amorphous InGaZnO4, 12 non-hydroxyl O atoms (those within 4 Å of the defect) at interstitial H (charge -1; as a hydroxyl; nearest metals Ga at 2.3 Å, Ga at 2.4 Å, Zn at 2.4 Å, In at 2.6 Å and Zn at 2.7 Å); r²SCAN (remark: not checked against measurements; a learned potential made the glass; it may ionize in a larger cell; metals trap two of the electrons, and in HSE06 such forms are almost never as stable as charge +1; includes a lasting rearrangement of the glass; without the cell's charged background, about 0.2 eV higher per unit of positive charge); mean O 1s ΔBE (initial state, same atoms, defective minus defect-free) -0.06 eV